With MACE-MPA-0 (machine-learned potential), we obtain for Pt2Pd2Fe3Co3 (space group Pmm2) (1 + 1 superlattice) an enthalpy of formation of -0.05 eV/atom.
With DFT (PBEsol), we obtain for Sc3InSe3S3 (space group #146) (2/2 superlattice) an enthalpy of formation of -1.45 eV/atom.
Calculations on Mg4RhNi2Ag (space group #166) with r2SCAN meta-GGA yield an enthalpy of formation of -0.21 eV/atom.
With DFT-LDA, we obtain for HfTiN (space group #10) (remark: doubtful: it includes the strain energy of another functional's geometry) an enthalpy of formation of -1.49 eV/atom.
With TM, we obtain for Fe3CoAl4 (space group #123) (remark: doubtful: it includes the strain energy of another functional's geometry) an enthalpy of formation of -0.38 eV/atom.
With RPA@r2SCAN, we obtain for AuNiO2 (space group #166) an enthalpy of formation of -0.63 eV/atom.
Calculations on Sr4GeSi3 (space group #25) with r2SCAN meta-GGA yield an enthalpy of formation of -0.59 eV/atom.
Calculations on HfBi2 (space group P4/nmm) with r2SCAN meta-GGA yield an enthalpy of formation of -0.06 eV/atom.
With DFT-LDA, we obtain for Y2Ir2Zn (space group #71) (remark: doubtful: it includes the strain energy of another functional's geometry) an enthalpy of formation of -0.77 eV/atom.
Calculations on Hg2SnGeAs2P2 (space group #81) (2/2 superlattice) with SG4 yield an enthalpy of formation of 0.05 eV/atom.
Calculations on Cu3Au-type NbIr3 with DFT-LDA yield an enthalpy of formation of -0.64 eV/atom.
Calculations on VIr2Si3 (space group #160) with mBEEF (remark: doubtful: it includes the strain energy of another functional's geometry) yield an enthalpy of formation of -0.57 eV/atom.
Calculations on WPd4 (space group #87) with HSE06 hybrid DFT (remark: doubtful: it includes the strain energy of another functional's geometry) yield an enthalpy of formation of -0.13 eV/atom.
With DFT (PBEsol), we obtain for MgCo2Zn3SnSi (space group #156) (1/1 superlattice) an enthalpy of formation of -0.13 eV/atom.
With DFT (PBEsol), we obtain for CaYSeS (space group #99) (4/4 superlattice) an enthalpy of formation of -2.05 eV/atom.
Calculations on MgIrRuCoC (space group #25) (4/4 superlattice) with DFT (PBEsol) yield an enthalpy of formation of -0.03 eV/atom.
Calculations on CsScO2 (space group #166) with SevenNet-0 (machine-learned potential) yield an enthalpy of formation of -2.58 eV/atom.
With DFT (PBEsol), we obtain for YSeF (space group C2/m) an enthalpy of formation of -2.84 eV/atom.
With HSE06 hybrid DFT, we obtain for Pd2AlSn (space group #26) (1/1 superlattice) an enthalpy of formation of -0.76 eV/atom.
Calculations on Ti2In2N (space group #166) with PET-OMat-S (machine-learned potential) yield an enthalpy of formation of -0.85 eV/atom.
Calculations on Ba4PbP (space group #123) with WC (remark: doubtful: it includes the strain energy of another functional's geometry) yield an enthalpy of formation of -0.66 eV/atom.
With DFT (PBEsol), we obtain for Mg2Cd2SSe3 (space group #8) an enthalpy of formation of -0.92 eV/atom.
With vdW-DF-cx, we obtain for tetragonal scheelite BiVO4 (remark: doubtful: it includes the strain energy of another functional's geometry) an enthalpy of formation of -2.16 eV/atom.
Calculations on Cu6TiIn (space group #11) (2/2 superlattice) with PET-OMAD-S (machine-learned potential) yield an enthalpy of formation of -0.05 eV/atom.